We ran r²SCAN on ordered HgSe0.25S0.75 [Pmn21] and found that its elastic shear modulus is 14 GPa and its E-modulus is 39 GPa.